Calculated properties

Within HSE06 on r2SCAN+rVV10 geometries, the tetragonal (P42/nmc) phase of Hf<sub>0.5</sub>Zr<sub>0.5</sub>O<sub>2</sub> doped with Y on 6.25% of cation sites, with 1.56% of the O sites vacant for charge compensation (film constrained in plane to the (111) net of the polar phase, biaxially strained by 0%, own lowest-energy orientation, alloy modeled by one Hf<sub>15</sub>Zr<sub>15</sub>Y<sub>2</sub>O<sub>63</sub> SQS) (remark: the same calculation in r2SCAN+rVV10 missed its lab check) is found to have an energy relative to the polar Pca21 film of 24.3 meV per formula unit.
Within DFT (PBEsol), HfO<sub>2</sub>:Ba (3.12 cat%) in the monoclinic P21/c phase with compensating V_O on 1.56% of sites (film constrained in plane to the (001) net of the polar phase, biaxially strained by -2%, own lowest-energy orientation, alloy modeled by one Hf<sub>31</sub>BaO<sub>63</sub> SQS) (remark: not checked against measurements) is found to have an energy relative to the polar Pca21 film of -34.6 meV per formula unit.
polar orthorhombic (Pca21) Hf<sub>0.5</sub>Zr<sub>0.5</sub>O<sub>2</sub> with Mg on 3.12% of the cation sites and compensating vacancies on 1.56% of the O sites (film constrained in plane to the (001) net of the polar phase, biaxially strained by -2%, own lowest-energy orientation, alloy modeled by one Zr<sub>16</sub>Hf<sub>15</sub>MgO<sub>63</sub> SQS) was studied in r2SCAN+rVV10 (remark: not checked against measurements), where its energy relative to the polar Pca21 film equals -25.1 meV per formula unit.
monoclinic (P21/c) HfO2 (clamped to the polar phase's (101) plane at -2% biaxial strain, in its own lowest orientation) was studied in r2SCAN meta-GGA (remark: not checked against measurements; the monoclinic phase is strongly distorted), where its energy relative to the polar Pca21 film equals 6.2 meV per formula unit.
Within DFT (PBEsol), Ge-doped t-Hf<sub>0.5</sub>Zr<sub>0.5</sub>O<sub>2</sub> (P42/nmc, 6.25% Ge on cation sites) (film constrained in plane to the (001) net of the polar phase, biaxially strained by +1%, own lowest-energy orientation, alloy modeled by one Hf<sub>15</sub>Zr<sub>15</sub>Ge<sub>2</sub>O<sub>64</sub> SQS) (remark: the same calculation in r2SCAN+rVV10 missed its lab check; the tetragonal cell is distorted, and is tetragonal only on average) is found to have an energy relative to the polar Pca21 film of 1.6 meV per formula unit.
Within DFT-LDA, Ge-doped m-ZrO<sub>2</sub> (P21/c), 6.25 cat% Ge (film constrained in plane to the (001) net of the polar phase, biaxially strained by +1%, own lowest-energy orientation, alloy modeled by one Zr<sub>30</sub>Ge<sub>2</sub>O<sub>64</sub> SQS) (remark: not checked against measurements) is found to have an energy relative to the polar Pca21 film of -35.8 meV per formula unit.
antipolar orthorhombic Pbca Hf<sub>0.5</sub>Zr<sub>0.5</sub>O<sub>2</sub> with a gadolinium cation fraction of 6.25% and a compensating oxygen-vacancy concentration of 1.56% of O sites (film constrained in plane to the (001) net of the polar phase, biaxially strained by -1%, own lowest-energy orientation, alloy modeled by one Hf<sub>15</sub>Zr<sub>15</sub>Gd<sub>2</sub>O<sub>63</sub> SQS) was studied in r2SCAN meta-GGA (remark: not checked against measurements), where its energy relative to the polar Pca21 film equals -14.1 meV per formula unit.
Within DFT-LDA, Si-doped t-HfO<sub>2</sub> (P42/nmc, 6.25% Si on cation sites) (film constrained in plane to the (001) net of the polar phase, biaxially strained by +1%, own lowest-energy orientation, alloy modeled by one Hf<sub>30</sub>Si<sub>2</sub>O<sub>64</sub> SQS) (remark: the same calculation in r2SCAN+rVV10 missed its lab check; the polar phase is strongly distorted; the tetragonal cell is distorted, and is tetragonal only on average) is found to have an energy relative to the polar Pca21 film of -15.7 meV per formula unit.
Within r2SCAN+rVV10, Mg-doped orthorhombic Pbcn HfO<sub>2</sub> with 3.12% of cation sites doped and charge-compensating O vacancies on 1.56% of O sites (film constrained in plane to the (001) net of the polar phase, biaxially strained by -2%, own lowest-energy orientation, alloy modeled by one Hf<sub>31</sub>MgO<sub>63</sub> SQS) (remark: not checked against measurements) is found to have an energy relative to the polar Pca21 film of 45.4 meV per formula unit.
polar orthorhombic (Pca21) Hf0.5Zr0.5O2 with Ce on 6.25% of the cation sites (clamped to the polar phase's (001) plane at -2% biaxial strain, in its own lowest orientation, one quasi-random Hf15Zr15Ce2O64 cell) was studied in DFT (PBEsol) (remark: not checked against measurements), where its energy relative to the polar Pca21 film equals -22.9 meV per formula unit.
Within HSE06 on r2SCAN+rVV10 geometries, antipolar orthorhombic (Pbca) HfO<sub>2</sub> doped with 6.25 cat.% Ti (film constrained in plane to the (111) net of the polar phase, biaxially strained by -1%, own lowest-energy orientation, alloy modeled by one Hf<sub>30</sub>Ti<sub>2</sub>O<sub>64</sub> SQS) (remark: not checked against measurements) is found to have an energy relative to the polar Pca21 film of -16.9 meV per formula unit.
Within DFT (PBEsol), HfO<sub>2</sub>:Sr (3.12 cat%) in the monoclinic P21/c phase with compensating V_O on 1.56% of sites (film constrained in plane to the (111) net of the polar phase, biaxially strained by 0%, own lowest-energy orientation, alloy modeled by one Hf<sub>31</sub>SrO<sub>63</sub> SQS) (remark: not checked against measurements; the monoclinic phase is strongly distorted) is found to have an energy relative to the polar Pca21 film of 40.8 meV per formula unit.